DFT results

formula; space group; theory; result
hexagonal MgPdAg; P63/mmc, no. 194; DFT (r2SCAN); "Pd 4d PDOS at E_F (states/eV/Pd atom) 0.15; Ag 4d PDOS at E_F (states/eV/Ag atom) 0.044"
rhombohedral calcium ruthenium trioxide; R-3c, no. 167; DFT (r2SCAN); "Ca 3d PDOS at E_F (states/eV/Ca atom) 0.027; Ru 4d PDOS at E_F (states/eV/Ru atom) 1.13; O 2p PDOS at E_F (states/eV/O atom) 0.15"